The Sb–vacancy complex (Sb_{Sn}–V_{Sn}) in tetragonal rutile SnO2 (charge -2, spin 1/2, about C1 symmetry, nucleus: Sn with 6 O at 1.94 to 2.10 Å, 4.73 Å from the atom with the most spin) was studied in r2SCAN on HSE06 geometries (remark: not fully relaxed; the isotropic part lacks core polarization), where its isotropic ¹¹⁹Sn hyperfine coupling constant A_iso equals 21.2 MHz and its anisotropic ¹¹⁹Sn hyperfine coupling constant b (A∥ = a + 2b) equals -1.93 MHz.